[HSE06] CrNbCN [R3m], (11-20) surface, 7.6 Å film: net magnetic moment μ = 0.50 μB/atom
[HSE06] Rb2AgNiF6 [Fm-3m]: net magnetic moment μ = 0.10 μB/atom
[HSE12s] Fe2PtNi(11-20) surface [R-3m], thickness t = 3.9 Å: net magnetic moment μ = 2.00 μB/atom
[r²SCAN] Fe2Co5PtNi4 [P-1]: net magnetic moment μ = 1.53 μB/atom
[PBEsol] quaternary Heusler MnRhCoSn [F-43m], (110) surface, 8.6 Å film: net magnetic moment μ = 1.20 μB/atom
[r²SCAN] Co2PtNi3(010) surface [Amm2], thickness t = 6.4 Å: net magnetic moment μ = 1.13 μB/atom
[PBEsol] VSnO4(110) surface [I41md], thickness t = 13.9 Å: net magnetic moment μ = 0.12 μB/atom
[r²SCAN] ThCo2P2(100) surface [P4/nmm], thickness t = 6.0 Å: net magnetic moment μ = 0.10 μB/atom
[r²SCAN] Ru3Co(10-10) surface [P63/mmc], thickness t = 9.1 Å: net magnetic moment μ = 0.58 μB/atom
[optB88-vdW] Fe2IrRh6(100) surface [C2/m], thickness t = 12.4 Å: net magnetic moment μ = 0.65 μB/atom
[PBEsol] CePd2Al8 [C2/m]: net magnetic moment μ = 0.05 μB/atom
[SOGGA] RbMoPO5Cl(100) surface [P4/nmm], thickness t = 6.5 Å: net magnetic moment μ = 0.11 μB/atom
[r²SCAN+rVV10] Co4Ni3(100) surface [Immm], thickness t = 4.9 Å: net magnetic moment μ = 1.45 μB/atom
[AM05] LaFeGe3(100) surface [I4mm], thickness t = 6.5 Å: net magnetic moment μ = 0.31 μB/atom
[SOGGA11] ScCoPt2 [P4/mmm]: net magnetic moment μ = 0.41 μB/atom
[HISS] CoNi4Cu5 [C2/m], (110) surface, 10.1 Å film: net magnetic moment μ = 0.56 μB/atom